First-principles data

clean Ru(0001), Hf atom (in Cl3Hf; bonded to 3 Cl, and to 3 Ru of the surface) of the adsorbed product of the step HfCl4 → HfCl3* + Cl*, 0.99 nm⁻² coverage; RPBE ΔSCF on r2SCAN+rVV10 geometries (remark: not checked against measurements; the product may have lower forms; less sure for a transition metal in a compound); Hf 4f7/2 binding energy shift relative to Hf bonded to 4 Cl in gas-phase HfCl4, with the work function of the adsorbate-free surface added: -3.56 eV
β-Si3N4(0001) with 6.0 NH2 and 6.0 NH per nm², Hf atom (in ClH4HfN2; bonded to 2 N and Cl, and to 4 N of the surface) of the adsorbed product of the step N-HfCl2(NH2)* + NH3 → N-HfCl(NH2)2* + HCl (earlier: HfCl4 binds at N-H and loses Cl as HCl, then NH3 replaces the grafted group's Cl with NH2, releasing HCl), coverage 0.67 per nm²; PBEsol ΔSCF on r2SCAN+rVV10 geometries (remark: not checked against measurements; the product may have lower forms; less sure for a transition metal in a compound); Hf 4f7/2 core-level shift with respect to Hf bound to 4 Cl atoms in gaseous HfCl4: -4.77 eV
hydroxylated monoclinic HfO2(-111) surface (2.3 terminal OH/nm², 2.3 bridging OH/nm²), surface Hf atom (bonded to 6 O, and to O of the adsorbate; 1.8 Å below the adsorbate-free surface's top heavy atom) beside the adsorbed product of the step O-H* + O-Hf(OMe)3* → (O)2Hf(OMe)2* + MeOH (earlier: Hf(OMe)4 monomer binds at O-H and loses OMe as MeOH), 0.76 nm⁻² coverage; HSE06 ΔSCF on r2SCAN+rVV10 geometries (remark: its lab check passed, but had no case like this; the product may have lower forms; less sure for a transition metal in a compound); Hf 4f7/2 core-level shift with respect to the substrate line: 0.10 eV
α-cristobalite SiO2(101) surface with 4.9 single silanol groups per nm², Hf atom (in Cl3HHfLaO2; bonded to O and 3 Cl, and to O of the surface) of the adsorbed product of the step La-O-H* + HfCl4 → La-O-HfCl3* + HCl (earlier: LaCp3 binds at O-H and loses Cp as CpH, then H2O replaces the grafted group's Cp with OH, releasing CpH (twice)), 0.61 nm⁻² coverage; HSE06 ΔSCF on r2SCAN+rVV10 geometries (remark: not checked against measurements; the product may have lower forms; less sure, as electrons probably drifted into a level that the hole pulls down; less sure for a transition metal in a compound); Hf 4f7/2 core-level shift with respect to Hf bound to 4 Cl atoms in gaseous HfCl4: -1.83 eV
fluorinated wurtzite ZnO(10-10), with 11.9 F per nm², Hf atom (in Cl3Hf; bonded to 3 Cl, and to 2 F and O of the surface) of reacted HfCl4 (split into Cl3Hf (on F, O and Zn) and Cl (on Zn)), coverage 0.75 per nm²; r2SCAN ΔSCF on r2SCAN+rVV10 geometries (remark: not checked against measurements; the surface is metastable, as it has a lower form; other products may be lower; less sure, as electrons probably drifted into a level that the hole pulls down; less sure for a transition metal in a compound); Hf 4f7/2 core-level shift with respect to Hf bound to 4 Cl atoms in gaseous HfCl4: -0.12 eV; screening contribution to the Hf 4f7/2 binding energy shift with respect to Hf bound to 4 Cl atoms in gaseous HfCl4: -1.01 eV
adsorbate-free Si(100) with buckled Si-Si dimers in a p(2×2) arrangement, Hf atom (in C9H24HfN3; bonded to 3 N, and to Si of the surface) of the adsorbed product of the step Hf(NEtMe)4 → Hf(NEtMe)3* + NEtMe*, 0.85 nm⁻² coverage; HSE06 ΔSCF on r2SCAN+rVV10 geometries (remark: not checked against measurements; the product may have lower forms; less sure, as electrons probably drifted into a level that the hole pulls down; less sure for a transition metal in a compound); chemical shift of the Hf 4f7/2 binding energy relative to hafnium bonded to 4 nitrogen atoms in gaseous tetrakis(ethylmethylamido)hafnium: 0.74 eV
clean monoclinic ZrO2(-111) slab, Hf atom (bonded to 4 Cl, and to 2 O of the surface) of intact adsorbed HfCl4, 0.75 nm⁻² coverage; PBEsol ΔSCF on r2SCAN+rVV10 geometries (remark: not checked against measurements; partly dissociated, with a bond stretched by over 18%; less sure for a transition metal in a compound); Hf 4f7/2 core-level shift with respect to Hf bound to 4 Cl atoms in gaseous HfCl4: -2.18 eV